{"compound": "YSF", "space_group": "P63/mmc", "method": "BSE on r2SCAN", "F K-edge linear dichroism [Mb]": 2.49, "redshift of the first fluorine K-edge peak from the conduction band onset by the Bethe-Salpeter equation [eV]": 0.3}